DFT-r2SCAN gives K$_{8}$SnSb$_{4}$ (Fd$\bar{3}$m, No. 227) a B$_{0}$ of 14 GPa.
DFT-r2SCAN gives SrB6 (Pm-3m) a B$_{0}$ of 153 GPa.
DFT-r2SCAN gives RbAg$_{3}$Au$_{2}$ (P6/mmm, No. 191) a B$_{0}$ of 65 GPa.
DFT-r2SCAN gives MnFeCoNiB$_{4}$ (Pmm2, No. 25) a B$_{0}$ of 264 GPa.
r2SCAN+D4 predicts that Y$_{2}$NF$_{2}$ (P$\bar{3}$m1, No. 164) has a B$_{0}$ of 117 GPa.
r2SCAN+rVV10 predicts that KVO3 (Pbcm) has a B$_{0}$ of 37 GPa. As measured, it has a bulk modulus of 84.7 GPa (single crystal, linear P-V fit, diamond-anvil single-crystal XRD).
DFT-r2SCAN predicts that Y$_{4}$GaN$_{3}$ (P6$_{3}$/mmc, No. 194) has a B$_{0}$ of 123 GPa.
DFT-r2SCAN predicts that K$_{2}$CuVSe$_{2}$S$_{2}$ (C2/c, No. 15) has a B$_{0}$ of 22 GPa.
DFT-r2SCAN predicts that In$_{4}$Se$_{5}$ (P$\bar{3}$m1, No. 164) has a B$_{0}$ of 29 GPa.
r2SCAN+rVV10 predicts that TlBF$_{4}$ (Pnma, No. 62) has a B$_{0}$ of 26 GPa. In the lab, it shows a bulk modulus of 16.8 GPa.
DFT-r2SCAN gives ScRuSb (P4$_{2}$/mmc, No. 131) a B$_{0}$ of 126 GPa.
DFT-r2SCAN gives Sc3Re2GeB2 (I4cm) a B$_{0}$ of 162 GPa.
DFT-r2SCAN predicts that Cu$_{2}$Ta$_{2}$TeSe$_{3}$ (P3m1, No. 156) has a B$_{0}$ of 104 GPa.
r2SCAN+rVV10 predicts that Ra$_{2}$AuP (Fm$\bar{3}$m, No. 225) has a B$_{0}$ of 40 GPa.
DFT-r2SCAN gives Mg2Cu3Ge (R-3m) a B$_{0}$ of 102 GPa.
DFT-r2SCAN predicts that Os2IrB6 (Pmmn) has a B$_{0}$ of 313 GPa.
DFT-r2SCAN predicts that Ta$_{9}$Ir$_{8}$AuGa$_{2}$Ge$_{7}$ (I$\bar{4}$m2, No. 119) has a B$_{0}$ of 208 GPa.
DFT-r2SCAN predicts that RbBa3O2 (P21/m) has a B$_{0}$ of 6 GPa.
DFT-r2SCAN gives PbGe$_{5}$O$_{12}$ (P$\bar{3}$1m, No. 162) a B$_{0}$ of 218 GPa.
r2SCAN+U gives CrPO$_{4}$ (Cmmm, No. 65) a B$_{0}$ of 273 GPa.
r2SCAN+rVV10 predicts that rock-salt PbTe (Fm-3m) (no spin) has a B$_{0}$ of 45 GPa. Experiment gives PbTe (Fm-3m) a bulk modulus of 41.1 GPa (single crystal, 303.2 K, from single-crystal elastic constants).
DFT-r2SCAN predicts that SiAsS (Pnma, No. 62) has a B$_{0}$ of 35 GPa.
DFT-r2SCAN gives BiGaO$_{4}$ (Cmmm, No. 65) a B$_{0}$ of 181 GPa.
r2SCAN+rVV10 gives Rb$_{2}$SnCl$_{2}$F$_{2}$ (Pnma, No. 62) a B$_{0}$ of 19 GPa.